{"compound": "(101) surface of α-cristobalite SiO₂ with a single-silanol density of 4.9 nm⁻²", "system": "Zr atom (in C9H17N2Zr; bonded to 2 N and 5 C, and to O of the surface) of the adsorbed product of the step O-H* + ZrCp(NMe2)3 → O-Zr(C5H5)(NMe2)2* + HNMe2, surface concentration Γ = 0.61 nm⁻²", "method": "r2SCAN ΔSCF on r2SCAN+rVV10 geometries", "remark": "not checked against measurements; the product may have lower forms; less sure for a transition metal in a compound", "core-level Zr 3d5/2 binding-energy shift (relative to Zr bonded to 3 N and 5 C in gaseous ZrCp(NMe2)3) [eV]": 0.96, "initial-state part of the Zr 3d5/2 shift (relative to Zr bonded to 3 N and 5 C in gaseous ZrCp(NMe2)3) [eV]": 1.35, "final-state (screening) part of the Zr 3d5/2 shift (relative to Zr bonded to 3 N and 5 C in gaseous ZrCp(NMe2)3) [eV]": -0.39}